compound & space group & case & measured & method & result \\
\hline
rhombohedral Sc$_3$CrO$_6$ & R$\bar{3}$ & - & a = 8.82, c = 10.22 Å & r2SCAN+D4 & lattice constant a 8.750 Å; lattice constant c 10.183 Å \\
tetragonal Ba$_2$Cu$_3$O$_4$Cl$_2$ & I4/mmm & - & - & PBE0 & Debye temperature 304 K \\
orthorhombic zinc monoantimonide & Pbca & single point on the r2SCAN geometry & band gap 0.5 eV (298 K) & LC-ωPBE & calculated band gap 4.37 eV \\
chalcopyrite CuInSe2 & I-42d & - & a = 5.782, c = 11.62 Å (tetragonal) & HSEsol & lattice constant a 5.755 Å; lattice constant c 11.578 Å \\